With Meep, on r2SCAN+U, we obtain for Nb7V2O10 (P4/mmm, tetragonal) a wire grid's extinction ratio at 365 nm of 21.6 dB and a wire grid's transmittance at 365 nm of 65 %. Calculations on SrAuSb (P63/mmc) with Meep, on r2SCAN yield a wire grid's extinction ratio at 365 nm of 22.2 dB and a wire grid's transmittance at 365 nm of 65 %. With Meep, on r2SCAN+U, we obtain for TiO (P-62m, hexagonal) a wire grid's extinction ratio at 365 nm of 25.6 dB and a wire grid's transmittance at 365 nm of 66 %.